{"formula": "monoclinic Ba8In6O17", "sg": "C2/m", "xc": "r2SCAN meta-GGA", "electron occupation of the 2p subshell per oxygen atom": 5.2, "occupied O 2p band center relative to the valence band maximum [eV]": -1.53}
{"formula": "AgCuF6", "sg": "R-3", "xc": "r2SCAN meta-GGA", "electron occupation of the 4d subshell per silver atom": 8.8, "occupied Ag 4d band center relative to the valence band maximum [eV]": -3.54, "electron occupation of the 3d subshell per copper atom": 8.7, "occupied Cu 3d band center relative to the valence band maximum [eV]": -3.46, "electron occupation of the 2p subshell per fluorine atom": 5.6, "occupied F 2p band center relative to the valence band maximum [eV]": -2.57}
{"formula": "orthorhombic Sr6In5Ga", "sg": "Cmmm", "xc": "r2SCAN meta-GGA", "electron occupation of the 5s subshell per indium atom": 1.6, "occupied In 5s band centre relative to EF [eV]": -5.17, "electron occupation of the 5p subshell per indium atom": 2.6, "occupied In 5p band centre relative to EF [eV]": -1.22, "electron occupation of the 4s subshell per gallium atom": 1.7, "occupied Ga 4s band centre relative to EF [eV]": -5.70}
{"formula": "triclinic GaPO2S2", "sg": "P1", "xc": "r2SCAN meta-GGA", "electron occupation of the 4s subshell per gallium atom": 0.7, "occupied Ga 4s band center relative to the valence band maximum [eV]": -7.80, "electron occupation of the 4p subshell per gallium atom": 1.0, "occupied Ga 4p band center relative to the valence band maximum [eV]": -4.67, "electron occupation of the 3p subshell per phosphorus atom": 1.4, "occupied P 3p band center relative to the valence band maximum [eV]": -5.73}